Computed values

PET-OMAD-S+D3(BJ) (machine-learned potential) run on ScGaAl4N6 (Cm) finished: E_form = -1.4 eV atom⁻¹
PBEsol run on TaC (#189) finished: E_form = -0.1 eV atom⁻¹ [experiment: TaC (cubic face-centered, Fm-3m): formation enthalpy -34 kcal/mol, or -0.737 eV/atom]
optB88-vdW run on Sc5Al3N8 (#10), Pm atomic arrangement with 54% mixed pairs (remark: doubtful: it includes the strain energy of another functional's geometry) finished: E_form = -1.8 eV atom⁻¹
PBE run on Ti3AlC2 MAX phase finished: E_form = -0.8 eV atom⁻¹
PBEsol run on ilmenite-type ZnSnO3 (#148) (remark: doubtful: it includes the strain energy of another functional's geometry) finished: E_form = -1.6 eV atom⁻¹
LDA run on Ni9GaAl2 (#123) finished: E_form = -0.4 eV atom⁻¹
PBE+D3(BJ) run on CaZn2PSb (#47) (remark: doubtful: it includes the strain energy of another functional's geometry) finished: E_form = -0.4 eV atom⁻¹
r2SCAN run on Mg2CdZnO4 (Pm) finished: E_form = -2.1 eV atom⁻¹
MACE-MPA-0 (machine-learned potential) run on KAlSnO4 (#159) finished: E_form = -2.2 eV atom⁻¹
PBE run on TaVC2 (P4/mmm) finished: E_form = -0.5 eV atom⁻¹
RPBE run on In3ScO6 (#146) (remark: doubtful: it includes the strain energy of another functional's geometry) finished: E_form = -2.0 eV atom⁻¹
revTPSS run on Nb3AsP2 (#8), Cm atomic arrangement with 42% mixed pairs (remark: doubtful: it includes the strain energy of another functional's geometry) finished: E_form = -0.9 eV atom⁻¹
r2SCAN run on HfTiZr2O8 (#121) (remark: doubtful: it includes the strain energy of another functional's geometry) finished: E_form = -3.6 eV atom⁻¹
MACE-MPA-0 (machine-learned potential) run on AlPN2 (#160) finished: E_form = -0.3 eV atom⁻¹
revPBE run on FeNiO2 (C2/m) finished: E_form = -0.8 eV atom⁻¹
MACE-MPA-0 (machine-learned potential) run on MgCdAlGa3O8 (#160) finished: E_form = -2.2 eV atom⁻¹
r2SCAN run on VS (#187) finished: E_form = -1.0 eV atom⁻¹ [experiment: VS (B8, P63/mmc): formation enthalpy -188 kJ/mol, or -0.974 eV/atom (298 K)]
rev-vdW-DF2 run on W4Ta (R-3m) finished: E_form = -0.1 eV atom⁻¹
PBEsol run on BaPbH6 (#166) finished: E_form = 0.1 eV atom⁻¹
PBE run on Sn2S3Se (#156) (remark: doubtful: it includes the strain energy of another functional's geometry) finished: E_form = -0.3 eV atom⁻¹
r2SCAN run on WNbS3Se (#156) (remark: doubtful: it includes the strain energy of another functional's geometry) finished: E_form = -1.0 eV atom⁻¹
MACE-MPA-0 (machine-learned potential) run on VGa2 (P6222) finished: E_form = -0.1 eV atom⁻¹
PBE run on ErCoSn (#62) finished: E_form = -0.5 eV atom⁻¹
PBEsol run on SrSnNCl (#160) finished: E_form = -1.0 eV atom⁻¹